Computed values

Calculations on HfMoCN (P3m1) with optB86b-vdW (remark: doubtful: it includes the strain energy of another functional's geometry) yield a formation energy of -0.59 eV/atom.
Calculations on AuPb2Ga2 (Aea2) with SevenNet-0 (machine-learned potential) (remark: without LO-TO splitting) yield a highest zone-center phonon of 140 cm-1.
With r2SCAN, we obtain for Li$_{2}$BaTa$_{2}$O$_{7}$ (lithium barium tantalum oxide) (I4/mmm) an electron effective mass of 0.45 m_e.
Calculations on Ga$_{4}$Al$_{2}$P$_{5}$As (Pmm2) (-0.5% uniaxial deformation along [010]) with PBEsol yield a calculated smallest direct gap of 1.423 eV.